Within r²SCAN, a neutral V_Nb center (site 5 of 5) in orthorhombic Al₃MoNb₁₂ [Pmmm, no. 47] (32 atoms per supercell, pure elements as reference) is found to have a formation energy of 2.94 eV.
Within HISS, the orthorhombic MgCaSb₂(100) surface [Pmmn, no. 59] (10.9 Å slab) is found to have a workfunction of 4.21 eV.
Within PET-OMat-S (machine-learned potential), the orthorhombic CoTiP(010) surface [Pnma, no. 62] (3.5 Å slab) is found to have an E_surf of 2.28 J/m².
triclinic Al₂Cu₂ZnTe₆ [P1, no. 1] was studied in r²SCAN, where its mean bond length at the Cu site for 4-fold coordination equals 2.560 Å.
A neutral V_Al center (next to 8 Cu and 4 Ti) in tetragonal Al₂ZnCu₄Ti [P4/mmm, no. 123] (32 atoms per supercell, pure elements as reference) was studied in PET-OMAD-S (machine-learned potential), where its formation energy equals 2.58 eV.
Within PBEsol, orthorhombic Ni₃RhSi₂ [Pmc2₁, no. 26] is found to have a V/N of 11.4 Å³ per atom.
the cubic PdPtHfMg(110) surface [F4̄3m, no. 216] (6.8 Å slab) was studied in HSE06 (remark: doubtful: it includes the strain energy of another functional's geometry), where its E_surf equals 1.44 J/m².
A neutral V_N center (site 4 of 4) in trigonal Al₃Ga₃N₄As₂ [P3m1, no. 156] (supercell of 36 atoms) was studied in r²SCAN, where its density of states within about 0.4 eV of the Fermi energy equals 0.177 states/eV per atom.
rhombohedral ZrLa₂SrO₆ [R3, no. 146] was studied in SevenNet-0 (machine-learned potential), where its ΔHf equals -3.33 eV atom⁻¹.
The (11-20) surface of AuCoO2 [R-3m] (10.0 Å film) was studied in r²SCAN, where its mean NN distance equals 1.932 Å, its slab thickness between the outermost nuclei equals 8.655 Å and its minimum nearest-neighbour distance equals 1.840 Å.
the monoclinic CdCu₂GeS₃Te(010) surface [Cm, no. 8] (7.9 Å slab) was studied in HISS+SOC, where its ionization potential (IP) equals 6.53 eV.
A Bi_Fe center (site 1 of 3) in rhombohedral GaFe [R3̄m, no. 166] (1 in every 13 substituted) was studied in r2SCAN+rVV10, where its density of states within about 0.4 eV of the Fermi energy equals 0.492 states/eV per atom, its electron spin polarization in an energy window around EF equals -38.26 %, its M_tot per cell equals 28.28 μ_B and its largest local magnetic moment (spin contribution) equals 2.604 μ_B.
Within PBEsol, a neutral La_Co center in tetragonal CoLaSb₂ [P4/nmm, no. 129] (supercell of 32 atoms) (remark: doubtful) is found to have a M_tot per cell of 4.296 μ_B.
orthorhombic CdNaRbTe₂ [Cccm, no. 66] was studied in vdW-DF-cx, where its V/N equals 35.4 Å³ per atom.
Within PET-MAD-S 1.6 (machine-learned potential), a Se_Sb center (site 1 of 3) in triclinic Ga₇As₄Sb₃ [P1, no. 1] (1 in every 6 substituted) is found to have an energy of substitution of -0.40 eV.
Within LDA, a neutral V_K center in orthorhombic PdKH [Cmcm, no. 63] (supercell of 36 atoms) (remark: doubtful: the moment doesn't fit the electron count, so bands are partly filled on this k-mesh) is found to have a M_tot per cell of 0.659 μ_B and a largest local magnetic moment (spin contribution) of 0.088 μ_B.